Simulation summary

According to PBEsol ΔSCF on r2SCAN geometries, the boron vacancy in hexagonal BN (at the measured lattice, charge -3, atom: B with 3 N at 1.39 to 1.48 Å, 3.4 Å from the defect) (remark: such values missed their lab check, which had only other elements) has a B 1s core-level binding energy shift from the defect-free crystal of -2.80 eV. At the PBEsol ΔSCF on r2SCAN geometries level, boron at an interstitial site in α-quartz O2Si (charge +3, atom: B with 4 O at 1.50 to 1.51 Å, part of the defect) (remark: such values missed their lab check, which had only other elements) shows a B 1s core-level shift with respect to B_Si in the -1 charge state of 6.91 eV. According to r2SCAN ΔSCF on r2SCAN+rVV10 geometries, a B atom (in B2H5; bonded to 3 H and B, and to Si and Ni of the surface) of reacted B2H6 (split into B2H5 (on Ni and Si) and H (on Si)) on clean NiSi(010) (Pnma setting, b the shortest axis) (coverage 0.89 per nm²) (remark: not checked against measurements; the thin slab distorts; the surface is metastable, as it has a lower form; other products may be lower) has a B 1s binding energy shift with respect to B bound to 4 H and another B in gaseous B2H6 (adsorbate-free surface's work function added) of -2.28 eV, an initial-state term of ΔE_B(B 1s) relative to B bonded to 4 H and B in gaseous B2H6 (adsorbate-free work function φ added to the surface E_B) of 1.39 eV and a screening contribution to the B 1s binding energy shift with respect to B bound to 4 H and B in gaseous B2H6 (adsorbate-free surface work function added) of -3.67 eV. At the PBEsol ΔSCF on r2SCAN+rVV10 geometries level, a B atom (bonded to 3 H, and to 3 Ru of the surface) of intact adsorbed BH3 on (2×2)-O/Ru(0001) (0.25 ML, hcp hollow) (coverage 0.99 per nm²) (remark: not checked against measurements; at best metastable, as a reacted form is lower) shows a ΔBE(B 1s) vs. B bonded to 3 H in gas-phase BH3, after adding the work function Φ of the adsorbate-free surface of -4.25 eV.